| Compound | Space group | Case | measured | Functional | Remark | Result |
|---|---|---|---|---|---|---|
| (110) Al5Ni4Ru surface | C2/m, no. 12 | 7.7 Å slab | - | HSE | - | work function 4.60 eV |
| Al4As3Ga2P3 | Pmm2, no. 25 | Ga(Al)^× (site 1 of 4), 24-atom host supercell | - | GGA-PBEsol | - | average outward displacement of the defect's nearest neighbors -0.002 angstrom; largest displacement magnitude among host-lattice atoms 0.007 angstrom |
| NbS2Se2Sn | C2/m, no. 12 | - | - | PBEsol+DMFT | - | maximum long-time d-shell magnetic moment in the paramagnetic phase 0.213 Bohr magnetons; instantaneous d-shell moment (maximum over sites) 1.712 Bohr magnetons; m*/m_band 1.159 |
| NiPd2Sc3 | P-3m1, no. 164 | - | - | r²SCAN | - | mean atomic volume 17.2 Å^3/atom |
| CdMg5S6 | - | (010)-oriented film, thickness ≈ 11 Å, indexed as {110} in the underlying cubic cell, Se substituted for the outermost S | - | HSE | - | calculated band gap 1.83 eV |
| (100) Ca2CuFeO3Se surface | P4/nmm, no. 129 | 7.6 Å slab | - | HSE03 | - | net magnetic moment μ 0.62 μ_B/atom |
| Ca2O2Sb2Se3 | C2/m, no. 12 | - | - | r²SCAN | - | mean Ca–neighbor distance (3 nearest neighbors) 2.354 angstrom |
| CaCl6RbV | P312, no. 149 | Cl(i)^×, 27-atom supercell, referenced to the pure elements | - | TM | doubtful: it includes the strain energy of another functional's geometry | defect formation energy -0.93 eV |
| IrN2Sr2 | I4/mmm, no. 139 | V(N)^×, 25-atom host supercell | - | HSE | - | density of states within about 0.4 eV of the Fermi energy 0.478 states/eV per atom |
| Cu9LaSr2 | C2/m, no. 12 | La(Sr)^×, 36-atom supercell, referenced to the pure elements | - | GGA-PBEsol | - | defect formation energy -0.39 eV |
| ordered Sn0.5Ge0.5S0.25Se1.75 | P3m1, no. 156 | Sn(i)^×, 36-atom supercell, referenced to the pure elements | - | r2SCAN+D3(BJ) | - | defect formation energy 0.53 eV |
| ordered Mg0.5Cd0.5SiP2 | I-4, no. 82 | Bi(Cd), 1-in-4 replacement | - | GGA-PBEsol | - | calculated HOMO-LUMO gap 0.000 eV |
| Sr2NbO4 | I4/mmm | - | - | GGA-PBEsol | without LO-TO splitting | highest phonon wavenumber at q = 0 (without LO–TO splitting) 629 cm^-1 |
| CoH6LaSr | F-43m, no. 216 | V(Co)^×, 36-atom host supercell | - | r2SCAN-L | doubtful | total magnetization of the cell 4.973 Bohr magnetons |
| KN3 | R-3m | - | KN3 (I4/mcm): formation enthalpy = -0.33 kcal/mol | GGA-PBEsol | - | ΔEf -0.21 eV/atom |
| (100) GeO2 surface | Pna21, no. 33 | 5.2 Å slab | - | TASK | - | ionization potential (IP) 8.60 eV |